DFT results

Within r2SCAN with HSE06 band edges, a Se-site vacancy (V_Se) in ordered Cd0.2Zn0.8Se [I-4m2] (site 4f at 0 0.5 0.06, in the growth that favours it most) (remark: further charges may be stable) is found to have a defect formation energy at the valence band maximum (q = +2) of -0.38 eV, a defect formation energy at the valence band maximum (q = +1) of 0.79 eV and a defect formation energy at the valence band maximum (q = 0) of 1.36 eV.

The (101) facet of AuAg2SiS4 [I-42m] (top layer a half-occupied layer of Au, then S) was studied in r²SCAN, where its average surface energy of the two slab faces equals 0.22 J/m² and its mean tensile surface stress averaged over in-plane directions equals -0.1 N/m.

An Au substitutional adjacent to a Ga substitutional (Au_Si–Ga_Si) in diamond cubic Si was studied in HSE (remark: shallow levels aren't counted), where its upper limit of the stable charge-state range equals 1 e and its most negative stable charge state equals -2 e.

Within r2SCAN+rVV10 with HSE06 band edges, N on Te's site in Cu2MgSnTe4 [I-42m] (in the growth that favours it most) is found to have a defect formation energy at the valence band maximum (q = 0) of 3.05 eV and a defect formation energy at the valence band maximum (q = -1) of 3.11 eV.

Within r2SCAN with HSE06 band edges, an O-site vacancy (V_O) in Bi2SrO6 [P-31m] is found to have a transition level ε(+2/+1) measured from the VBM of 1.65 eV, a transition level ε(+2/+1) measured down from the CBM of 1.12 eV, a transition level ε(+1/0) measured from the VBM of 2.08 eV and a transition level ε(+1/0) measured down from the CBM of 0.69 eV.

A N-for-O substitution (N_O) in YB3O6 [Ibam] (site 16k at 0.15 0.4 0.15, in the growth that favours it most) was studied in r2SCAN with HSE06 band edges, where its defect formation energy at the valence band maximum (q = +3) equals 1.28 eV, its defect formation energy at the valence band maximum (q = +2) equals 0.59 eV, its defect formation energy at the valence band maximum (q = 0) equals 2.45 eV and its defect formation energy at the valence band maximum (q = -1) equals 5.28 eV.

Within r²SCAN, the (001) surface of CaP3 [P-1] (ending in P over P and, on the other side, ending in Ca over P) is found to have an average surface energy of the two slab faces of 0.81 J/m² and a mean tensile surface stress averaged over in-plane directions of 1.1 N/m.

A Ca-for-Hf substitution adjacent to a Ti-for-Hf substitution (Ca_Hf–Ti_Hf) in m-HfO2 was studied in PBE0 (remark: the host may rearrange around Ca_Hf–Ti_Hf(+1); the host may rearrange around Ca_Hf(0)), where its binding energy of the complex (Ca_Hf⁰ + Ti_Hf⁺¹ -> (Ca_Hf-Ti_Hf)⁺¹, positive if bound) equals 0.53 eV.